r2SCAN meta-GGA run on amorphous InGaZnO4 of low density (5.24 g/cm³), In atom (bonded to 5 O; 2.82 Å from the defect) at interstitial H (charge -1; as H on metal; nearest metals Zn at 1.8 Å, In at 1.9 Å, Zn at 2.7 Å, Ga at 2.7 Å and In at 2.8 Å) (remark: such values missed their lab check, which had only other elements; a learned potential made the glass; usually not the lowest form at this charge; includes a lasting rearrangement of the glass) finished: quadrupole coupling constant C_Q of ¹¹⁵In = 293 MHz, quadrupolar asymmetry parameter ηQ = 0.43
r2SCAN+rVV10 run on single Sn adatom on a free-standing pristine 1H-MoSe2 monolayer, as adsorbed, periodic sheet model with 81 atoms finished: HOMO energy referenced to vacuum at the atom-bearing face = -4.65 eV, LUMO energy referenced to vacuum at the atom-bearing face = -3.96 eV
r2SCAN+rVV10 run on Ru(0001) + 6.0 Cl nm⁻² (terrace), etch step *RuCl3 + *Cl → RuCl4(g) (the Ru is an adatom, and takes Cl from the terrace), simulation cell with a 1.01 nm² cross-section parallel to the surface finished: net Bader charge on the reacting Cl atom at the saddle point = -0.45 e
ωB97M-V//ωB97X-D3(BJ) run on gas-phase electron-impact dissociative ionization e + SnF4 → SnF3⁺ + F + 2e (remark: not checked against measurements) finished: thermodynamic energy threshold E_thr at 0 K = 14.65 eV
rev-vdW-DF2 run on CH2CH on CsCl-type RuSi(110) terminated by both Ru and Si finished: shortest interfacial C–Si bond, adsorbate C to surface Si = 1.86 Å, shortest interfacial C–Ru bond, adsorbate C to surface Ru = 2.22 Å, shortest interfacial H–Ru bond, adsorbate H to surface Ru = 1.92 Å, longest C–H bond in the adsorbed species = 1.16 Å, internal C-C bond length of the adsorbate = 1.42 Å
r2SCAN + Boltzmann transport with a constant mean free path run on intermetallic LuRhSn (space group P-62m), r²SCAN geometry (remark: this method missed its lab check) finished: apparent carrier conc. n_Hall at 295 K (from magnitude of avg. RH) = 2.03 ×10²² cm⁻³, Hall mobility per nm of mean free path at 295 K = 1.71 cm2/V·s
RPBE//rev-vdW-DF2 run on the reaction MoCp2* + O* → Mo(Cp)* + cyclo[CH(O)CHCHCHCH]* on Mo(321) (remark: this method puts whole depositions too far uphill) finished: reaction energy E_rxn, non-interacting separate adsorbates = 1.40 eV
r2SCAN+rVV10 run on a-Al2O3 (7.2 OH/nm²), reaction Mo(C6H6)2 → Mo(C6H6)* + C6H6, cell footprint 1.11 nm² (remark: not checked against measurements; a structure isn't fully relaxed; one patch of a glass that a learned potential made; other bonds change too; the slab has a lower form) finished: ΔEr for non-interacting reactants going to non-interacting products = 0.82 eV
r2SCAN+rVV10 run on Si3N4 (amorphous, surface F: 4.3 nm⁻², surface NH: 4.3 nm⁻²), etch step (*N)SiF3 + HF(g) + NH3(g) → *NH + NH3(g) + SiF4(g) (HF breaking the last Si-N back bond, with NH3 as the proton's relay; once the site has reacted with 2 HF), reaction site: Si, initial bonds to F: 1.57, 1.58 and 1.58 Å, to N: 1.67 Å, bond broken: 1.67 Å, cell area: 1.16 nm² (remark: not checked against measurements; its edge-sharing tetrahedra may be unusually reactive; one patch of a glass that a learned potential made; one site of one small amorphous model; the surface is metastable, as it has a lower form) finished: ΣE(isolated products) − ΣE(isolated reactants) = -0.46 eV, energy of the adsorbed products relative to the separated reactants = -1.14 eV, energy change on desorption of both gaseous product molecules = 0.68 eV
r2SCAN meta-GGA run on amorphous In-Ga-Zn oxide (In:Ga:Zn = 3:1:1), O atom (bonded to 2 In, 1 Ga and 1 Zn; 3.90 Å from the defect) at interstitial H (charge -1; as a hydroxyl; nearest metals Zn at 2.5 Å, Ga at 2.5 Å, Zn at 2.5 Å, In at 2.6 Å and In at 2.8 Å) (remark: such values missed their lab check; a learned potential made the glass; it may ionize in a larger cell; metals trap two of the electrons, and in HSE06 such forms are almost never as stable as charge +1; includes a lasting rearrangement of the glass) finished: ¹⁷O C_Q = -2.03 MHz, quadrupolar asymmetry parameter ηQ = 0.27
ωB97M-V//ωB97X-D3(BJ) run on gas-phase dissociative electron attachment e⁻ + Ca(allyl)2 → Ca(allyl)⁻ + allyl (remark: not checked against measurements) finished: thermodynamic energy threshold E_thr at 0 K = 1.78 eV
PBEsol on r2SCAN geometries run on intermetallic IrAl (space group Pm-3m), 1/2[1-11](110) slip, 3% tensile strain normal to the plane, including the work done against the constant normal stress (remark: not checked against measurements) finished: GSFE at full slip (normal relaxation only) = 950 mJ/m²
transition-state theory on r2SCAN+rVV10 run on bare Cu(111) surface, reaction Ru(EtCp)2 → C14H17Ru* + H* (by C-H scission; Ru(EtCp)2 = bis(ethylcyclopentadienyl)ruthenium) at a full inhibitor layer of butylamine (bound by BuNH2 → C4H10N* + ½ H2; 6.1 per nm²), less one molecule per cell,, 1.48 nm² periodic slab, gas held at 10 Pa (remark: not checked against measurements; an unconfirmed saddle; with estimated vibrations) finished: Arrhenius activation energy Ea with the adsorbed state as initial state, T = 250 °C = 2.00 eV, log10 of the prefactor of the reaction from the adsorbed state in s⁻¹ at 250 °C = 13.9, log10 of the surface reaction rate constant relative to the adsorbed state, k in s⁻¹, T = 250 °C = -5.4, log10 of the reverse rate constant in s⁻¹ at 250 °C = 8.4, log10 of the reaction probability at 250 °C = -17.6
ωB97M-V//r2SCAN+rVV10 run on HCl on α-cristobalite SiO2 (101) with 4.9 NH2 per square nanometre, coverage 0.61 per nm², reacted: split into Cl (unbound) and H (on N), 1 Cl-H bond opened (remark: not checked against measurements; the surface is metastable, as it has a lower form; other products may be lower) finished: reactive adsorption energy E_ads vs. gas-phase adsorbate (more negative = stronger binding) = -0.62 eV
r2SCAN ΔSCF on HSE06 geometries run on a-HfO2/a-Al2O3 stack, Hf atom (bonded to 7 O at 1.97 to 2.50 Å; 3.4 Å from the defect's centre; 1.0 Å into the amorphous HfO2 from the interface) at interstitial H (charge +1; 1.9 Å into the amorphous Al2O3 from the interface) in a stack (remark: atoms' shifts narrowly missed their lab check; one small model of the interface; the frozen core made Hf's shifts 21% too large in test molecules) finished: Hf 4f chemical shift relative to the same atom in the absence of the defect = 0.20 eV
optB88-vdW//rev-vdW-DF2 run on Al(N(CH3)2)(Me-amd) adsorbed on Al/Rh-terminated RhAl(110), Me-amd: N,N'-dimethylacetamidinate (remark: the same calculation in rev-vdW-DF2 missed its lab check) finished: ΔE_form (ref. Al(s), CH4(g), NH3(g), H2(g)) = 2.14 eV